DFT results

| Formula | Space group | System | Method | Remark | Formation energy per atom [eV atom⁻¹] | observed |
|---|---|---|---|---|---|---|
| AsBiS3 | - | 2D sheet | TPSS | doubtful: it includes the strain energy of another functional's geometry | -0.2 | - |
| CaCdZnTe3 (calcium cadmium zinc telluride) | P3m1 | - | SevenNet-0+D3(BJ) (machine-learned potential) | - | -0.7 | - |
| As2Cl12Cs4Mg | R-3m | - | DFT (PBEsol) | - | -1.5 | - |
| Li14Co2O9 (lithium cobalt oxide) | P-3 | - | PBE+U | - | -2.0 | - |
| CdGeLi2O4 | C2/m | - | PBEsol+D3(BJ) | - | -1.8 | - |
| LiTl2VF6 (lithium thallium vanadium fluoride) | C2/c | - | PBE+U | - | -2.8 | - |
| Ge2Si6TaW3 | C2/m | - | DFT (PBEsol) | doubtful: it includes the strain energy of another functional's geometry | -0.3 | - |
| Mg2AgGe (magnesium silver germanide) | F-43m | - | r2SCAN meta-GGA | - | 0.1 | - |
| CrMn5GaGe | Amm2 | - | MACE-MPA-0 (machine-learned potential) | doubtful: it relaxed to a cell whose proportions differ from the given one's by over 8% | -0.1 | - |
| HfC (hafnium carbide) | P63/mmc | from an initial WZ structure | DFT (PBEsol) | - | -0.7 | HfC (cubic, Fm-3m): formation enthalpy = -218.8 kJ/mol, or -1.134 eV/atom (298 K) |
| ZrHfSi4 (zirconium hafnium silicide) | P2/c | - | DFT (PBEsol) | - | -0.6 | - |
| Cd5Hg3S7Se | R3m | - | LAK | doubtful: it includes the strain energy of another functional's geometry | -0.6 | - |
| Cl2CrH12IN4 | C2/m | - | PET-OMat-S (machine-learned potential) | - | -0.7 | - |
| TiMoSe4 (titanium molybdenum selenide) | P-6m2 | - | DFT (PBE) | doubtful: it includes the strain energy of another functional's geometry | -0.8 | - |
| GePtSiZr | Pm | - | DFT (PBEsol) | - | -0.6 | - |
| Ge3PbSi2 | C222 | - | DFT (PBE) | - | 0.2 | - |